Crystal, Space group, System, Theory, Result
Ta2CrPd9, P4/mmm, "neutral interstitial B (B_i), 24-site supercell", DFT-PBEsol, density of states within about 0.4 eV of the Fermi level 0.704 states/eV per atom; spin polarisation near the Fermi level 10.27 %; net spin moment of the cell 8.339 μB
TiMoC2, R-3m, "vanadium substituting for Mo, site fraction 1/7", WC, density of states within about 0.4 eV of the Fermi level 0.363 states/eV per atom